Computed values

We ran MS-B86bl on a neutral missing scandium atom in yttrium scandium oxide (YScO₂) (R3̄m, #166) (28-atom supercell, referenced to the pure elements) (remark: doubtful: it includes the strain energy of another functional's geometry) and found that its E_form is 2.5 eV.

We ran PET-OMAD-S (machine-learned potential) on a neutral Ta vacancy in Zr5TaSb2 (C2/c) (32-atom cell, from the pure elements) and found that its E_form is 1.8 eV.

When a neutral missing calcium atom in Ca₃Al₃Si₂TaO₁₄ (P321, #150) (46-atom supercell, referenced to the pure elements) is calculated with AM05 (remark: doubtful: it includes the strain energy of another functional's geometry), the E_form is 10.4 eV.

We ran MACE-MPA-0 (machine-learned potential) on a neutral missing lithium atom in lithium barium niobium oxide (Li₃BaNb₄O₁₂) (Im3̄, #204) (40-atom supercell, referenced to the pure elements) and found that its E_form is 2.0 eV.

We ran MACE-MPA-0 (machine-learned potential) on neutral antisite niobium on the aluminum sublattice (site 2 of 2) in D022 NbAl₃ (Nb-rich limit, 36-atom supercell) and found that its E_form is 1.1 eV.

We ran SevenNet-0 (machine-learned potential) on a neutral missing zinc atom in ordered ZnIn₁.₅Al₀.₅O₄ (R3̄m, #166) (28-atom supercell, referenced to the pure elements) and found that its E_form is 5.6 eV.

We ran vdW-DF2 on a neutral Ti vacancy in TiTaCu (P4/nmm) (24-atom cell, from the pure elements) (remark: doubtful: it includes the strain energy of another functional's geometry) and found that its E_form is 1.8 eV.

We ran r2SCAN+rVV10 on a neutral Ga vacancy in MgCo6GaC2 (Fm-3m) (40-atom cell, from the pure elements) and found that its E_form is 3.0 eV.

We ran r2SCAN meta-GGA on a neutral Cl vacancy (site 2 of 3) in La4InCl5 (C2/m) (30-atom cell, from the pure elements) and found that its E_form is 4.6 eV.

We ran SCAN+rVV10 on a neutral missing platinum atom (5-fold site) in lanthanum ruthenium platinum arsenide (La₂RuPt₃As₄) (P4̄m2, #115) (30-atom supercell, referenced to the pure elements) (remark: doubtful: it includes the strain energy of another functional's geometry) and found that its E_form is 2.2 eV.

We ran r2SCAN+D4 on a neutral hydrogen interstitial defect in Ca₃Sb₂S₄Te₂ (C2/m, #12) (33-atom supercell, referenced to the pure elements) (remark: doubtful: it includes the strain energy of another functional's geometry) and found that its E_form is 1.8 eV.

When a neutral missing calcium atom in Ca₂Ag₃Ga₄Al intermetallic (P4̄m2, #115) (30-atom supercell, referenced to the pure elements) is calculated with DFT (PBEsol), the E_form is 3.2 eV.

When a neutral missing iron atom in ZrFeRhGa intermetallic (F4̄3m, #216) (32-atom supercell, referenced to the pure elements) is calculated with mBEEF (remark: doubtful: it includes the strain energy of another functional's geometry), the E_form is 0.4 eV.

We ran r2SCAN+D4+SOC on the neutral indium self-interstitial in cesium indium bromide (CsInBr₃) (R3̄, #148) (30-atom supercell, referenced to the pure elements) (remark: doubtful: it includes the strain energy of another functional's geometry) and found that its E_form is 1.2 eV.

When a neutral missing scandium atom in strontium scandium oxide (SrSc₂O₄) (Cmcm, #63) (42-atom supercell, referenced to the pure elements) is calculated with DFT (PBEsol), the E_form is 12.9 eV.

When a neutral Pb vacancy (site 2 of 4) in Pb7STe6 (P-1) (28-atom cell, from the pure elements) is calculated with rev-vdW-DF2 (remark: doubtful: it includes the strain energy of another functional's geometry), the E_form is 2.1 eV.

We ran r2SCAN+rVV10 on neutral antisite selenium on the molybdenum sublattice (site 1 of 3) in NbMo₃S₂Se₆ (Cm, #8) (24-atom supercell, referenced to the pure elements) (remark: doubtful: it includes the strain energy of another functional's geometry) and found that its E_form is 5.4 eV.

When a neutral missing indium atom in Ba₃InS₄Cl (I4/mcm, #140) (36-atom supercell, referenced to the pure elements) is calculated with DFT-LDA (remark: doubtful: it includes the strain energy of another functional's geometry), the E_form is 4.6 eV.

We ran HSE06 hybrid DFT on neutral antisite gallium on the aluminum sublattice (next to 1 As and 3 Sb) in ordered Ga₀.₅Al₀.₅As₀.₂₅Sb₀.₇₅ (P1, #1) (32-atom supercell, referenced to the pure elements) (remark: doubtful: it includes the strain energy of another functional's geometry) and found that its E_form is 0.1 eV.

We ran r2SCAN+SOC on neutral antisite titanium on the molybdenum sublattice (site 3 of 3) in TiMo₃Ge₇Si (Pm, #6) (24-atom supercell, referenced to the pure elements) and found that its E_form is -0.2 eV.

We ran r2SCAN meta-GGA on a neutral missing iron atom in FePt intermetallic (Pmma, #51) (Fe-rich limit, 32-atom supercell) and found that its E_form is 1.4 eV.

When neutral antisite tin on the gold sublattice in Pd₂AuSn₄ intermetallic (R3̄m, #166) (28-atom supercell, referenced to the pure elements) is calculated with r2SCAN meta-GGA, the E_form is 0.7 eV.

When a neutral Hf vacancy (site 4 of 4) in Hf7ZrN8 (P-1) (32-atom cell, from the pure elements) is calculated with DFT (PBEsol), the E_form is 2.3 eV.

We ran TPSS on a neutral lithium interstitial defect in pyrite-type CdO₂ (Cd-rich limit, 24-atom supercell) (remark: doubtful: it includes the strain energy of another functional's geometry) and found that its E_form is -0.8 eV.